First-principles data

Calculations on a substrate-free Hf0.5Zr0.5O2 film with a thickness of 6 cation layers, cut parallel to the (010) plane of the polar Pca21 crystal (polar axis along c, alternating Hf and Zr planes, 3 H2O adsorbed per 27 Å² surface cell on each side) with HSE06 on r2SCAN+rVV10 geometries (remark: not checked against measurements; some molecules are loosely bound and turn easily; sensitive to the arrangement of H; the k-mesh can miss a band edge) yield an ionisation energy on the higher-vacuum-level side of 7.27 eV, an IP (surface with the lower vacuum level) of 7.21 eV, a depth of the conduction band minimum below the higher of the two surface vacuum levels of 1.51 eV and an electron affinity (E_vac − EC), lower-E_vac surface of 1.45 eV.

With r2SCAN+rVV10, we obtain for a 6-cation-layer (0001) free-standing slab of La2O3 in the hexagonal P-3m1 phase (indexed on a 3.9 × 3.9 × 6.1 Å cell, 2×2 cell, bare, doped with 2 N for O and 1 O vacancy per 53 Å² cell, dopants in the outermost cation layer) (remark: not checked against measurements; the k-mesh can miss a band edge) an ionization energy (IE) on the side nearer the dopant atoms of 4.12 eV, an E_vac − E_VBM at the far surface of 4.39 eV, an E_vac − E_CBM at the surface near the dopants of 2.14 eV, an electron affinity χ on the far side of the film of 2.42 eV and a calculated bandgap energy (counting any surface states) of 1.98 eV.

With r2SCAN+rVV10, we obtain for an isolated slab with 6 metal-atom layers built from bulk P21/c ZrO2 in the (001) orientation (2×1 cell, bare, 2 Sm on Zr sites and 1 O vacancy per 54 Å² cell, dopants in the outermost cation layer) (remark: not checked against measurements; the k-mesh can miss a band edge; 4f levels left out) an ionization energy (IE) on the side nearer the dopant atoms of 6.52 eV, an E_vac − E_VBM at the far surface of 7.89 eV, an E_vac − E_CBM at the surface near the dopants of 2.66 eV, an electron affinity χ on the far side of the film of 4.03 eV and a calculated bandgap energy (counting any surface states) of 3.86 eV.

Calculations on an isolated slab with 6 metal-atom layers built from bulk P42/nmc Hf0.5Zr0.5O2 in the (101) orientation (indexed on a 3.6 × 3.6 × 5.2 Å cell, Hf and Zr in alternate planes, with 2 H2O taken up on each face, doped with 2 Gd for Hf and 1 O vacancy per 45 Å² cell, dopants in the second cation layer at the face with the higher vacuum level before doping) with r2SCAN+rVV10 (remark: not checked against measurements; includes a lasting rearrangement of the host; includes a move of the O vacancy to the surface; sensitive to the arrangement of H; the k-mesh can miss a band edge; 4f levels left out) yield an IP (face with the higher vacuum level prior to doping) of 5.46 eV, an IP (face with the lower vacuum level prior to doping) of 6.91 eV, a χ at the face whose vacuum level was higher before doping of 1.36 eV, a χ, face with the lower vacuum level pre-doping of 2.80 eV and a calculated bandgap energy (counting any surface states) of 4.10 eV.

With one-shot HSE06 on r2SCAN+rVV10 orbitals and geometries, we obtain for an isolated slab with 6 metal-atom layers built from bulk P42/nmc ZrO2 in the (101) orientation (indexed on a 3.6 × 3.6 × 5.2 Å cell, clean, co-doped with 1 La for Zr and 1 F for O per 45 Å² cell in the outermost cation layer) (remark: not checked against measurements; the k-mesh can miss a band edge) an ionization energy (IE) on the side nearer the dopant atoms of 7.46 eV, an E_vac − E_VBM at the far surface of 7.89 eV, an E_vac − E_CBM at the surface near the dopants of 2.00 eV, an electron affinity χ on the far side of the film of 2.42 eV and a calculated bandgap energy (counting any surface states) of 5.47 eV.

With r2SCAN+rVV10, we obtain for a substrate-free Hf0.5Zr0.5O2 film with a thickness of 6 cation layers, cut parallel to the (100) plane of the polar Pca21 crystal (polar axis c, Hf and Zr in alternating planes, 1×2 cell, bare, doped with 1 Be for Hf and 1 O vacancy per 51 Å² cell, dopants in the second cation layer at the face with the lower vacuum level before doping) (remark: not checked against measurements; the doped film is only metastable; the k-mesh can miss a band edge) an IP (face with the higher vacuum level prior to doping) of 7.59 eV, an IP (face with the lower vacuum level prior to doping) of 7.65 eV, a χ at the face whose vacuum level was higher before doping of 3.50 eV, a χ, face with the lower vacuum level pre-doping of 3.57 eV and a calculated bandgap energy (counting any surface states) of 4.09 eV.

Calculations on a substrate-free ZrO2 film with a thickness of 6 cation layers, cut parallel to the (111) plane of the polar Pca21 crystal (polar axis c, with 1 × (OH⁻ added on the positive face and H⁺ added on the negative face), doped with 2 N for O and 1 O vacancy per 46 Å² cell, dopants in the middle layers) with one-shot HSE06 on r2SCAN+rVV10 orbitals and geometries (remark: not checked against measurements; the doped film is only metastable; sensitive to the arrangement of H; the k-mesh can miss a band edge) yield an ionisation energy of the positively polarised face of 7.30 eV, an ionization potential of the negatively polarized surface of 6.68 eV, an electron affinity E_vac − EC on the side with positive bound polarization charge of 2.21 eV, an electron affinity of the negative polar surface of 1.59 eV and a calculated bandgap energy (counting any surface states) of 5.09 eV.

With one-shot HSE06 on r2SCAN+rVV10 orbitals and geometries, we obtain for an isolated slab with 6 metal-atom layers built from bulk P21/c ZrO2 in the (001) orientation (2×1, no adsorbates, 2 Sc_Zr + 1 V_O / 54 Å², dopants mid-film) (remark: not checked against measurements; the doped film is only metastable; the k-mesh can miss a band edge) an ionisation energy on the higher-vacuum-level side of 8.87 eV, an IP (surface with the lower vacuum level) of 8.63 eV, a depth of the conduction band minimum below the higher of the two surface vacuum levels of 3.65 eV, an electron affinity (E_vac − EC), lower-E_vac surface of 3.41 eV and a calculated bandgap energy (counting any surface states) of 5.22 eV.

Calculations on an unsupported (101) thin film of I41/amd anatase TiO2 with a thickness of 6 metal-atom layers (2×1 cell, bare, doped with 1 N for O and 1 F for O per 39 Å² cell, dopants in the second cation layer) with r2SCAN+rVV10 (remark: not checked against measurements; the k-mesh can miss a band edge) yield an ionization energy (IE) on the side nearer the dopant atoms of 7.10 eV, an E_vac − E_VBM at the far surface of 7.29 eV, an E_vac − E_CBM at the surface near the dopants of 4.88 eV, an electron affinity χ on the far side of the film of 5.07 eV and a calculated bandgap energy (counting any surface states) of 2.22 eV.

Calculations on a free-standing fluorite-type CeO2 (Fm-3m) nanosheet with (111) faces and 5 cation layers (3 × (O → 2 F) per face per cell, cell area 51 Å²) with r2SCAN+rVV10 (remark: the same calculation in HSE06 missed its lab check; the k-mesh can miss a band edge) yield a bulk-referenced ionization potential (average of the two surfaces) of 7.71 eV.

With one-shot HSE06 on r2SCAN+rVV10 orbitals and geometries, we obtain for a free-standing (0001) film of 7 cation layers cut from α (corundum, R-3c) Al2O3 (indexed on a 4.8 × 4.8 × 13.0 Å cell, 2×2 cell, bare, doped with 1 Ga for Al per 78 Å² cell, dopants in the outermost cation layer) (remark: not checked against measurements; the k-mesh can miss a band edge) an ionization energy (IE) on the side nearer the dopant atoms of 7.44 eV, an E_vac − E_VBM at the far surface of 7.47 eV, an E_vac − E_CBM at the surface near the dopants of 1.34 eV, an electron affinity χ on the far side of the film of 1.37 eV and a calculated bandgap energy (counting any surface states) of 6.10 eV.

Calculations on an isolated slab with 6 metal-atom layers built from bulk P21/c HfO2 in the (111) orientation (unpassivated slab, 1 La in place of Hf and 1 interstitial H per 49 Å² in-plane cell, dopants in the topmost cation layer) with one-shot HSE06 on r2SCAN+rVV10 orbitals and geometries (remark: not checked against measurements; the k-mesh can miss a band edge) yield an ionization energy (IE) on the side nearer the dopant atoms of 6.94 eV, an E_vac − E_VBM at the far surface of 7.93 eV, an E_vac − E_CBM at the surface near the dopants of 1.20 eV, an electron affinity χ on the far side of the film of 2.18 eV and a calculated bandgap energy (counting any surface states) of 5.74 eV.

Calculations on a free-standing rhombohedral (R3) HfO2(111) slab with 5 cation layers (indexed on a 5.1 × 5.1 × 5.1 Å cell, with 2 × (O replaced by 2 F) on each face per 44 Å² cell, faces named by its polarization as cut) with one-shot HSE06 on r2SCAN+rVV10 orbitals and geometries (remark: not checked against measurements; the film left that phase as it relaxed, and what it became depends on the search; the k-mesh can miss a band edge) yield an ionisation energy of the positively polarised face of 10.21 eV, an ionization potential of the negatively polarized surface of 10.21 eV, an electron affinity E_vac − EC on the side with positive bound polarization charge of 3.51 eV, an electron affinity of the negative polar surface of 3.51 eV and a calculated bandgap energy (counting any surface states) of 6.70 eV.

Calculations on an isolated slab with 6 metal-atom layers built from bulk P21/c HfO2 in the (-111) orientation (with 2 H2O taken up on each face, doped with 1 Ti for Hf per 44 Å² cell, dopants in the middle layers) with r2SCAN+rVV10 (remark: not checked against measurements; sensitive to the arrangement of H; the k-mesh can miss a band edge) yield an ionisation energy on the higher-vacuum-level side of 6.54 eV, an IP (surface with the lower vacuum level) of 6.44 eV, a depth of the conduction band minimum below the higher of the two surface vacuum levels of 3.19 eV, an electron affinity (E_vac − EC), lower-E_vac surface of 3.09 eV and a calculated bandgap energy (counting any surface states) of 3.34 eV.

With r2SCAN+rVV10, we obtain for an isolated slab with 6 metal-atom layers built from bulk P21/c ZrO2 in the (-111) orientation (1 substitutional Be (Zr site, second cation layer) and 1 V_O per 44 Å² supercell, clean slab) (remark: not checked against measurements; includes a lasting rearrangement of the host; includes a move of the O vacancy to the surface; the k-mesh can miss a band edge) an ionization energy (IE) on the side nearer the dopant atoms of 6.57 eV, an E_vac − E_VBM at the far surface of 6.83 eV, an E_vac − E_CBM at the surface near the dopants of 2.66 eV, an electron affinity χ on the far side of the film of 2.92 eV and a calculated bandgap energy (counting any surface states) of 3.91 eV.

Calculations on a free-standing (111) film of 6 cation layers cut from polar orthorhombic (Pca21) Hf0.5Zr0.5O2 (polar axis c, Hf and Zr in alternate planes, with 1 × (OH⁻ added on the positive face and H⁺ added on the negative face), doped with 1 Si for Hf per 45 Å² cell, dopants in the outermost cation layer at the polarization's positive face) with r2SCAN+rVV10 (remark: not checked against measurements; sensitive to the arrangement of H; the k-mesh can miss a band edge) yield an ionisation energy of the positively polarised face of 6.64 eV, an ionization potential of the negatively polarized surface of 6.29 eV, an electron affinity E_vac − EC on the side with positive bound polarization charge of 2.28 eV, an electron affinity of the negative polar surface of 1.92 eV and a calculated bandgap energy (counting any surface states) of 4.36 eV.

Calculations on an isolated slab with 6 metal-atom layers built from bulk P21/c ZrO2 in the (001) orientation (2×1 lateral cell (54 Å²), no adsorbates, 2 substitutional In at Zr sites and 1 V_O, dopants in the subsurface cation layer) with r2SCAN+rVV10 (remark: not checked against measurements; the k-mesh can miss a band edge) yield an ionization energy (IE) on the side nearer the dopant atoms of 6.99 eV, an E_vac − E_VBM at the far surface of 8.10 eV, an E_vac − E_CBM at the surface near the dopants of 3.42 eV, an electron affinity χ on the far side of the film of 4.54 eV and a calculated bandgap energy (counting any surface states) of 3.56 eV.

Calculations on a substrate-free film of 4 cation layers cut parallel to (001) from crystalline GeO2 of the α-PbO2 structure type (Pbcn) (hkl relative to a 4.3 Å × 5.3 Å × 4.8 Å cell, unpassivated) with r2SCAN+rVV10 (remark: not checked against measurements; the k-mesh can miss a band edge) yield an ionization energy averaged over both surfaces of 9.13 eV and a calculated bandgap energy (counting any surface states) of 3.51 eV.

With one-shot HSE06 on r2SCAN+rVV10 orbitals and geometries, we obtain for a free-standing (100) film of 6 cation layers cut from β (C2/m) Ga2O3 (indexed on a 12.2 × 3.0 × 5.8 Å cell, 2×1 cell, bare, doped with 1 Si for Ga and 1 N for O per 35 Å² cell, dopants in the outermost cation layer) (remark: not checked against measurements; the k-mesh can miss a band edge) an ionization energy (IE) on the side nearer the dopant atoms of 7.25 eV, an E_vac − E_VBM at the far surface of 6.64 eV, an E_vac − E_CBM at the surface near the dopants of 4.66 eV, an electron affinity χ on the far side of the film of 4.05 eV and a calculated bandgap energy (counting any surface states) of 2.59 eV.

Calculations on a free-standing (101) film of 6 cation layers cut from tetragonal (P42/nmc) ZrO2 (indexed on a 3.6 × 3.6 × 5.2 Å cell, bare, doped with 1 Ba for Zr and 1 O vacancy per 45 Å² cell, dopants in the middle layers) with r2SCAN+rVV10 (remark: not checked against measurements; includes the doped film's leaving its phase; the k-mesh can miss a band edge) yield an ionisation energy on the higher-vacuum-level side of 7.20 eV, an IP (surface with the lower vacuum level) of 6.75 eV, a depth of the conduction band minimum below the higher of the two surface vacuum levels of 3.12 eV, an electron affinity (E_vac − EC), lower-E_vac surface of 2.67 eV and a calculated bandgap energy (counting any surface states) of 4.08 eV.

With one-shot HSE06 on r2SCAN+rVV10 orbitals and geometries, we obtain for an isolated slab with 6 metal-atom layers built from bulk P21/c Hf0.5Zr0.5O2 in the (001) orientation (Hf and Zr in alternate planes, 2×1 cell, bare, doped with 1 Ta for Hf and 1 N for O per 53 Å² cell, dopants in the middle layers) (remark: not checked against measurements; the k-mesh can miss a band edge) an IP (face with the higher vacuum level prior to doping) of 8.75 eV, an IP (face with the lower vacuum level prior to doping) of 8.06 eV, a χ at the face whose vacuum level was higher before doping of 3.51 eV, a χ, face with the lower vacuum level pre-doping of 2.82 eV and a calculated bandgap energy (counting any surface states) of 5.24 eV.

Calculations on a free-standing rock-salt (Fm-3m) GaN(100) slab with 8 cation layers (2 adsorbed H2O per face in a 2×2 cell (36 Å²)) with one-shot HSE06 on r2SCAN+rVV10 orbitals and geometries (remark: this method missed its lab check; it may have no barrier to the lower form; sensitive to the arrangement of H; only metastable; the k-mesh can miss a band edge) yield a bulk-referenced ionization potential (average of the two surfaces) of 1.96 eV.

Calculations on a substrate-free HfO2 film with a thickness of 6 cation layers, cut parallel to the (100) plane of the polar Pca21 crystal (polar c axis, 1×2 surface cell (51 Å²), unpassivated, 2 Dy_Hf + 1 V_O per cell, Dy in the subsurface (second) cation layer) with one-shot HSE06 on r2SCAN+rVV10 orbitals and geometries (remark: not checked against measurements; the k-mesh can miss a band edge; 4f levels left out) yield an ionization energy (IE) on the side nearer the dopant atoms of 8.40 eV, an E_vac − E_VBM at the far surface of 8.44 eV, an E_vac − E_CBM at the surface near the dopants of 2.83 eV, an electron affinity χ on the far side of the film of 2.88 eV and a calculated bandgap energy (counting any surface states) of 5.56 eV.

Calculations on a free-standing β-Ga2O3 (-201) slab (C2/m phase) with 4 cation layers (hkl relative to a 12.2 Å × 3.0 Å × 5.8 Å cell, unpassivated) with one-shot HSE06 on r2SCAN+rVV10 orbitals and geometries (remark: this method missed its lab check; the k-mesh can miss a band edge) yield a bulk-referenced ionization potential (average of the two surfaces) of 8.91 eV.

Calculations on an isolated slab of 4 cation layers cleaved from bulk rutile SnO2 (P42/mnm) along the (110) plane (2 adsorbed HF per face in a 2×1 cell (43 Å²)) with one-shot HSE06 on r2SCAN+rVV10 orbitals and geometries (remark: not checked against measurements; sensitive to the arrangement of H; the k-mesh can miss a band edge) yield an ionization energy averaged over both surfaces of 9.55 eV, a χ (mean of both faces) of 6.21 eV and a calculated bandgap energy (counting any surface states) of 3.35 eV.

With r2SCAN+rVV10, we obtain for a free-standing (001) film of 6 cation layers cut from polar orthorhombic (Pca21) Hf0.5Zr0.5O2 (polar axis c, Hf and Zr in alternate planes, 1×2 cell, with 2 × (OH⁻ added on the positive face and H⁺ added on the negative face), doped with 2 Nd for Hf and 1 O vacancy per 53 Å² cell, dopants in the middle layers) (remark: not checked against measurements; the doped film is only metastable; sensitive to the arrangement of H; the k-mesh can miss a band edge; 4f levels left out) an ionisation energy of the positively polarised face of 6.78 eV, an ionization potential of the negatively polarized surface of 6.99 eV, an electron affinity E_vac − EC on the side with positive bound polarization charge of 2.66 eV, an electron affinity of the negative polar surface of 2.86 eV and a calculated bandgap energy (counting any surface states) of 4.13 eV.

With one-shot HSE06 on r2SCAN+rVV10 orbitals and geometries, we obtain for a free-standing β-Ga2O3 (100) slab (C2/m phase) with 6 cation layers (orientation referred to a 12.2 × 3.0 × 5.8 Å cell, 2×1 in-plane repeat, clean slab, 2 Zn replacing Ga and 1 O vacancy per 35 Å² lateral cell, dopants at the surface cation layer) (remark: not checked against measurements; the k-mesh can miss a band edge) an ionization energy (IE) on the side nearer the dopant atoms of 7.78 eV, an E_vac − E_VBM at the far surface of 8.04 eV, an E_vac − E_CBM at the surface near the dopants of 3.88 eV, an electron affinity χ on the far side of the film of 4.14 eV and a calculated bandgap energy (counting any surface states) of 3.90 eV.

With one-shot HSE06 on r2SCAN+rVV10 orbitals and geometries, we obtain for free-standing wz-GaN(10-10) (bulk space group P6_3mc, thickness of 6 cation layers) (2×1 cell with bare faces: 1 Y substituted for Ga, 33 Å² cell, dopant layer = 2nd cation layer from the surface) (remark: not checked against measurements; the k-mesh can miss a band edge) an ionization energy (IE) on the side nearer the dopant atoms of 5.96 eV, an E_vac − E_VBM at the far surface of 6.52 eV, an E_vac − E_CBM at the surface near the dopants of 3.28 eV, an electron affinity χ on the far side of the film of 3.83 eV and a calculated bandgap energy (counting any surface states) of 2.69 eV.